| Formula | Space group | Functional | Remark | Result |
|---|---|---|---|---|
| Lu2Y | P6/mmm | DFT (r2SCAN) | - | highest magnetic moment on any atom 0.16 μ_B; magnetization 0.00 T; magnitude of the spin polarisation P at the Fermi energy 0.00 %; FM stabilisation energy against the most favourable competing order -17 meV per magnetic atom |
| Ba$_6$Gd$_2$Te$_3$O$_{18}$ | R$\bar{3}$m, #166 | DFT (r2SCAN) | the magnetic order is undecided | highest magnetic moment on any atom 6.81 μ_B; magnetization 0.00 T; FM stabilisation energy against the most favourable competing order 0.0 meV per magnetic atom |
| GdBiFe$_2$O$_6$ | Pmc2$_1$, #26 | DFT (r2SCAN) | the magnetic order is undecided | highest magnetic moment on any atom 6.86 μ_B; magnetization 0.00 T; FM stabilisation energy against the most favourable competing order -183 meV per magnetic atom |
| GdAgTi2O6 | Pmn21 | DFT (r2SCAN) | the magnetic order is undecided | highest magnetic moment on any atom 6.87 μ_B; magnetization 0.72 T; FM stabilisation energy against the most favourable competing order 0.0 meV per magnetic atom |